First-principles data

wurtzite gallium(III) nitride, Cd<sub>Ga</sub>–Sc<sub>Ga</sub>, charge 0, spin 1/2, about Cs symmetry, nucleus: Ga with 4 N at 1.89 to 1.96 Å, 3.92 Å from the atom with the most spin, mean of 2 alike; PBEsol on HSE06 geometries (remark: the isotropic part lacks core polarization); isotropic ⁶⁹Ga hyperfine coupling a -10.1 MHz; axial ⁶⁹Ga hyperfine coupling b (A∥ = a + 2b) -0.55 MHz